Crystal, Symmetry, Case, Functional, Remark, Result
rutile GeO2, -, "osmium-for-germanium substitution (Os_Ge), charge 0, spin 1, about D2h symmetry, nucleus: Ge with 6 O at 1.88 to 1.91 Å, 3.44 Å from the atom with the most spin, mean of 4 alike", hybrid DFT (HSE06), -, ⁷³Ge quadrupolar coupling constant 15.5 MHz; EFG asymmetry (V_xx − V_yy)/V_zz 0.35; atomic spin population (Voronoi partitioning) 0.000 electrons; local s-channel spin population (PAW-sphere projection) -0.001 electrons; integrated p spin density inside the atomic PAW sphere -0.001 electrons
w-AlN, -, "germanium–hafnium complex (Ge_Al–Hf_Al), charge -1, spin 1/2, about Cs symmetry, nucleus: Ge with 3 N at 1.99 to 2.00 Å and 1 Hf at 2.59 Å, part of the defect, 2.59 Å from the atom with the most spin", PBEsol on HSE06 geometries, -, ⁷³Ge quadrupolar coupling constant 53.0 MHz; atomic spin population (Voronoi partitioning) 0.165 electrons
corundum (Al2O3), -, "germanium–vacancy complex (Ge_Al–V_Al), charge -1, spin 1/2, about C1 symmetry, nucleus: Ge with 6 O at 1.84 to 1.95 Å, part of the defect, 7.94 Å from the atom with the most spin", PBEsol on HSE06 geometries, -, ⁷³Ge quadrupolar coupling constant -6.98 MHz; atomic spin population (Voronoi partitioning) 0.000 electrons
4H-CSi, #186, "boron–germanium complex (B_Si–Ge_Si), 4H polytype, charge 0, spin 1/2, on the hexagonal site of Si and the hexagonal site of Si, about C1 symmetry, nucleus: Ge with 4 C at 1.96 to 1.98 Å, part of the defect, 3.66 Å from the atom with the most spin", r2SCAN on HSE06 geometries, -, ⁷³Ge quadrupolar coupling constant -4.64 MHz; atomic spin population (Voronoi partitioning) 0.000 electrons
cubic O3Y2, #206, "germanium–vacancy complex (Ge_Y–V_O), charge 0, spin 1/2, on the Y site with 6 O at a mean 2.28 Å, about C1 symmetry, nucleus: Ge with 2 O at 1.92 Å, part of the defect and with the most spin", r2SCAN on HSE06 geometries, this charge is never the stable one, ⁷³Ge quadrupolar coupling constant 31.4 MHz; atomic spin population (Voronoi partitioning) 0.383 electrons
monoclinic O2Zr, -, "germanium–strontium complex (Ge_Zr–Sr_Zr), charge -1, spin 1/2, about C1 symmetry, nucleus: Ge with 6 O at 1.85 to 2.05 Å, part of the defect, 2.92 Å from the atom with the most spin", r2SCAN on HSE06 geometries, this charge is never the stable one, ⁷³Ge quadrupolar coupling constant 8.87 MHz; atomic spin population (Voronoi partitioning) -0.005 electrons
beta-N4Si3, -, "boron–germanium complex (B_Si–Ge_Si), charge 0, spin 1/2, about Cs symmetry, nucleus: Ge with 4 N at 1.81 to 1.89 Å, part of the defect, 1.89 Å from the atom with the most spin", PBEsol on HSE06 geometries, -, ⁷³Ge quadrupolar coupling constant 11.9 MHz; atomic spin population (Voronoi partitioning) -0.002 electrons
cubic C, #227, "beryllium–germanium complex (Be_C–Ge_C), charge -1, spin 1/2, about C3v symmetry, nucleus: Ge with 3 C at 1.80 Å and 1 Be at 1.88 Å, part of the defect and with the most spin", r2SCAN on HSE06 geometries, -, ⁷³Ge quadrupolar coupling constant 11.4 MHz; atomic spin population (Voronoi partitioning) 0.270 electrons